DFT results

compound; space group; theory; polycrystalline transverse sound velocity [km s⁻¹]; Debye temperature from elastic wave velocities [K]; experiment
SrCa₂Ni₃Si₆; No. 12; MACE-MPA-0 (machine-learned potential); 3.701; 467.2; -
Mn₂SnO₄; No. 65; DFT (PBEsol); 2.769; 399.6; Mn2SnO4 (spinel, Fd-3m): transverse speed of sound = 3.1 km/s (polycrystal)
Nb₂MoAl₉; No. 69; DFT (PBEsol); 4.565; 604.2; -
Al₇PAs₆; No. 160; DFT (PBEsol); 3.383; 397.1; -
Al₂HfO₅; No. 15; DFT (PBEsol); 4.211; 643.8; -
Y₆AlGaSe₄; No. 12; PET-MAD-S 1.6 (machine-learned potential); 2.932; 329.6; -
Mg₂PbGeP₂As₂; No. 5; PET-MAD-S 1.6+D3(BJ) (machine-learned potential); 2.343; 266.2; -
Hf₄Ge₄Se₃S; No. 107; DFT (PBEsol); 2.899; 365.0; -